Simulation summary

* MnVO$_{4}$ [Cmmm, orthorhombic]: DFT (r2SCAN) net spin moment 0.67 μB per atom
* (100) VNbO$_{4}$ surface [I$\bar{4}$m2, tetragonal], 3.9 Å film: DFT (r2SCAN) net spin moment 0.33 μB per atom
* Hg$_{2}$Ba$_{4}$CoCuO$_{8}$ [I4/mmm, tetragonal]: WC net spin moment 0.12 μB per atom
* Ru$_{2}$Ir, (0001) film, about 13 Å thick ({111} on the underlying cubic axes), with Co for the outermost Ru: revPBE net spin moment 0.62 μB per atom